DFT results

Crystal, Symmetry, System, Theory, Remark, Result, experiment
BaO6PV, P312, -, PBEsol+U, -, mean clamped-ion dielectric constant 4.490; static refractive index n(0) averaged over directions 2.119, -
AgAlTe2, I-42d, +0.8% uniaxial strain along [110], GGA-PBEsol, doubtful, mean clamped-ion dielectric constant 9.115; static refractive index n(0) averaged over directions 3.019, -
R-Nb2O5, C2/m, -3% uniaxial strain along [001], GGA-PBEsol, -, mean clamped-ion dielectric constant 5.800; static refractive index n(0) averaged over directions 2.408, "unstrained Nb2O5 (B, C2/c): refractive index 2.64 (at 632.8 nm)"
Ca4NPTe, Cmcm, -, GGA-PBEsol, doubtful, mean clamped-ion dielectric constant 8.054; static refractive index n(0) averaged over directions 2.838, -
BrCsF2, P63/mmc, -, r²SCAN, -, mean clamped-ion dielectric constant 2.124; static refractive index n(0) averaged over directions 1.457; refractive index difference ne − no 0.178, -
As4Ca2GeSn, I-4, -, GGA-PBEsol, doubtful, mean clamped-ion dielectric constant 12.61; static refractive index n(0) averaged over directions 3.551, -
CaS3, Aea2, at the lattice parameters of SrS3, r²SCAN, doubtful, mean clamped-ion dielectric constant 4.896; static refractive index n(0) averaged over directions 2.213, -
Na2MgZrSe4, P2/m, -0.5% biaxial strain in the (010) plane, r²SCAN, doubtful, mean clamped-ion dielectric constant 6.569; static refractive index n(0) averaged over directions 2.563, -
In2P2S2SeTe5, P1, -, GGA-PBEsol, doubtful, mean clamped-ion dielectric constant 12.24; static refractive index n(0) averaged over directions 3.499, -
KS, P63/mmc, -, r²SCAN, -, mean clamped-ion dielectric constant 3.118; static refractive index n(0) averaged over directions 1.766, -
FHMg, I212121, -, r2SCAN+D3(BJ)-ATM, -, mean clamped-ion dielectric constant 1.604; static refractive index n(0) averaged over directions 1.266, -
RaTe, Fm-3m, -, r²SCAN, -, mean clamped-ion dielectric constant 5.076; static refractive index n(0) averaged over directions 2.253; refractive index difference ne − no 0.000, -